Formula, Space group, Case, Theory, Result
YMo2Si2C, P4/mmm, "neutral Y interstitial, 48-atom cell, from the pure elements", PBEsol, formation energy 4.28 eV
MgScCu2(110) surface, Fm-3m, d_slab = 4.5 Å, HSEsol, work function 3.52 eV